First-principles data

Calculations on a polar o-phase (Pca21) ZrO2 (101) film with 8 layers of metal ions and vacuum on both sides (polar axis c, with 2 H2O taken up on each face per 37 Å² cell) with r²SCAN+rVV10 (remark: not checked against measurements; includes the effect of the field from its faces' net charge; it may have no barrier to the lower form; only metastable) yield an excess energy per surface area (mean of both faces, relative to the crystal and free H2O at 0 K) of 0.583 J/m², an energy relative to the bulk monoclinic (P21/c) phase and free H2O at 0 K of 203.4 meV per cation and an energy above the lowest structure found for this film of 107 meV per cation.
Calculations on a free-standing (111) film of 3 cation layers cut from polar orthorhombic (Pca21) HfO2 (polar axis c, in-plane lattice relaxed, with areas as cut, bare) with LDA on r²SCAN+rVV10 geometries (remark: not checked against measurements; includes the effect of the field from its faces' net charge) yield an excess energy per surface area (mean of both faces, relative to the crystal) of 1.469 J/m² and an energy relative to the bulk monoclinic (P21/c) phase of 734.8 meV per cation.
Calculations on a polar o-phase (Pca21) Hf0.5Zr0.5O2 (011) film with 8 layers of metal ions and vacuum on both sides (polar axis c, Hf and Zr in alternate planes, with 1 × (O replaced by 2 F) on each face per 37 Å² cell, faces named by its polarization as cut) with r²SCAN on r²SCAN+rVV10 geometries (remark: not checked against measurements; the film left that phase as it relaxed, and what it became depends on the search) yield an excess energy per surface area (mean of both faces, relative to the crystal and free HF and H2O at 0 K) of 0.449 J/m², an energy relative to the bulk monoclinic (P21/c) phase and free HF and H2O at 0 K of 185.8 meV per cation and a vacuum level at the polarization's positive face minus that at its negative face of -0.05 eV.
With PBEsol on r²SCAN+rVV10 geometries, we obtain for a free-standing (10-10) film of 4 cation layers cut from α (corundum, R-3c) Al2O3 (indexed on a 4.8 × 4.8 × 13.0 Å cell, bare) (remark: not checked against measurements; the film left that phase as it relaxed, and what it became depends on the search) an excess energy per surface area (mean of both faces, relative to the crystal) of 1.706 J/m², an energy relative to the bulk α (corundum, R-3c) phase of 819.4 meV per cation and a magnitude of the difference between its faces' vacuum levels of 0.00 eV.